DFT results

alpha-aluminum(III) oxide (space group R3̄c, no. 167), C–H complex (C_Al–Hᵢ), charge -1, spin 1/2, about C1 symmetry, nucleus: O with 1 C at 1.40 Å and 3 Al at 1.83 to 2.20 Å, 1.4 Å from the atom with the most spin
functional: DD-PBE0 on HSE06 geometries
remark: this charge is never the stable one
¹⁷O isotropic hyperfine coupling constant: -22.9 MHz
¹⁷O dipolar hyperfine coupling T (A∥ = a_iso + 2T): -15.3 MHz
¹⁷O quadrupolar coupling constant CQ: -7.98 MHz
integrated spin magnetization in the atom's Voronoi volume: 0.077 electrons

rutile titanium(IV) oxide (space group P4₂/mnm, no. 136), substitutional Cu on the Ti site (CuTi), charge 0, spin 3/2, about C1 symmetry, nucleus: O with 1 Cu at 1.97 Å and 2 Ti at 2.14 to 2.17 Å, 1.97 Å from the atom with the most spin
functional: r2SCAN on HSE06 geometries
remark: a lower, rearranged state exists; in a test radical the isotropic part was over 25% off the all-electron value
¹⁷O isotropic hyperfine coupling constant: -47.7 MHz
¹⁷O dipolar hyperfine coupling T (A∥ = a_iso + 2T): -35.0 MHz